Pd2Ge3 (Pnma) by optB88-vdW → DOS within ~0.4 eV of EF 0.256 states/eV per atom
Al3CuZr3Ge2 (P-62m), neutral Al-on-Ge antisite, 27 atoms per supercell by TM → DOS within ~0.4 eV of EF 0.393 states/eV per atom
B8 aluminum arsenide by v2-sregTM → DOS within ~0.4 eV of EF 0.205 states/eV per atom
NbRh4Al5 (P4/mmm), Ta substituting for Nb, 1 in 4 by r2SCAN meta-GGA → DOS within ~0.4 eV of EF 0.322 states/eV per atom